At the r2SCAN+U level, monoclinic Ni3O5Ti [No. 12] shows a calculated band gap of 2.93 eV.
According to DFT (r2SCAN), monoclinic O3Pt2 [No. 10] has a volume of 11.6 Å³/atom.
At the DFT (r2SCAN) level, orthorhombic B6LaMnV [No. 44] shows a density of 5.79 g/cm³, an energy above competing phases of 48 meV/atom, a cohesive energy of 6.03 eV/atom and a states at Fermi level of 0.24 per eV per atom.
According to HSE06+D3, (SCl3)(ICl4) [P1] has a formation energy of -0.27 eV/atom.